Rhenium diffusing by the vacancy mechanism in HfB2 [#191] (Hf-site substitutional–vacancy pair, vacancy also on the Hf site) was studied in RPBE on r2SCAN geometries (remark: not checked against measurements; may not be converged with the cell's size), where its vacancy–solute binding energy, positive for attraction equals 0.77 eV. Chromium diffusing by the vacancy mechanism in NbN [#187] (Nb-site substitutional–vacancy pair, vacancy also on the Nb site) was studied in optB86b-vdW on r2SCAN geometries (remark: not checked against measurements), where its vacancy–solute binding energy, positive for attraction equals -0.19 eV. Within PBEsol on r2SCAN geometries, sodium diffusing by the vacancy mechanism in Nb2N [#162] (Nb-site substitutional–vacancy pair, vacancy also on the Nb site) (remark: not checked against measurements) is found to have a vacancy–solute binding energy, positive for attraction of 0.41 eV. Lanthanum diffusing by the vacancy mechanism in Pd2Si [#189] (Pd-site substitutional–vacancy pair, vacancy also on the Pd site) was studied in PBEsol on r2SCAN geometries (remark: not checked against measurements; the host rearranges differently round the pair and the lone vacancy), where its vacancy–solute binding energy, positive for attraction equals 0.68 eV. Tantalum diffusing by the vacancy mechanism in TiSi [#62] (substituting for Ti, with an Ti vacancy partner, cell setting b < c < a) was studied in r2SCAN (remark: not checked against measurements), where its vacancy–solute binding energy, positive for attraction equals 0.12 eV. Within RPBE on r2SCAN geometries, vanadium diffusing by the vacancy mechanism in Ni2Al3 [#164] (Ni-site substitutional–vacancy pair, vacancy also on the Ni site) (remark: not checked against measurements) is found to have a vacancy–solute binding energy, positive for attraction of 0.72 eV. Within optB86b-vdW on r2SCAN geometries, bismuth diffusing by the vacancy mechanism in MoC [#187] (C-site substitutional–vacancy pair, vacancy also on the C site) (remark: not checked against measurements) is found to have a vacancy–solute binding energy, positive for attraction of 0.41 eV. Ag migration by the vacancy mechanism in RuSi [Pm-3m] (on Ru's site, paired with a vacancy of Ru) was studied in PBEsol on r2SCAN geometries (remark: not checked against measurements; may not be converged with the cell's size), where its vacancy–solute binding energy, positive for attraction equals 0.32 eV. Within PBEsol on r2SCAN geometries, beryllium diffusing by the vacancy mechanism in TiN [#225] (N-site substitutional–vacancy pair, vacancy also on the N site) (remark: not checked against measurements) is found to have a vacancy–solute binding energy, positive for attraction of 0.04 eV. Within optB86b-vdW on r2SCAN geometries, tin diffusing by the vacancy mechanism in TiB2 [#191] (Ti-site substitutional–vacancy pair, vacancy also on the Ti site) (remark: not checked against measurements; may not be converged with the cell's size) is found to have a vacancy–solute binding energy, positive for attraction of 0.56 eV. Within optB86b-vdW on r2SCAN geometries, Hf migration by the vacancy mechanism in RuTi [Pm-3m] (on Ti's site, paired with a vacancy of Ti) (remark: not checked against measurements) is found to have a vacancy–solute binding energy, positive for attraction of 0.10 eV. Ir migration by the vacancy mechanism in ZrN [Fm-3m] (on Zr's site, paired with a vacancy of Zr) was studied in optB86b-vdW on r2SCAN geometries (remark: not checked against measurements), where its vacancy–solute binding energy, positive for attraction equals 0.12 eV. Palladium diffusing by the vacancy mechanism in V2N [#162] (replacing vanadium, with a vanadium-site vacancy as its partner) was studied in PBEsol on r2SCAN geometries (remark: not checked against measurements), where its vacancy–solute binding energy, positive for attraction equals 0.46 eV. Within optB86b-vdW on r2SCAN geometries, yttrium diffusing by the vacancy mechanism in NbAl3 [#139] (Al-site substitutional–vacancy pair, vacancy also on the Al site) (remark: not checked against measurements) is found to have a vacancy–solute binding energy, positive for attraction of 0.31 eV. Molybdenum diffusing by the vacancy mechanism in Nb4N3 [#139] (Nb-site substitutional–vacancy pair, vacancy also on the Nb site) was studied in PBEsol on r2SCAN geometries (remark: not checked against measurements), where its vacancy–solute binding energy, positive for attraction equals -0.01 eV. Lanthanum diffusing by the vacancy mechanism in WC [#187] (W-site substitutional–vacancy pair, vacancy also on the W site) was studied in optB86b-vdW on r2SCAN geometries (remark: not checked against measurements; may not be converged with the cell's size), where its vacancy–solute binding energy, positive for attraction equals 2.54 eV.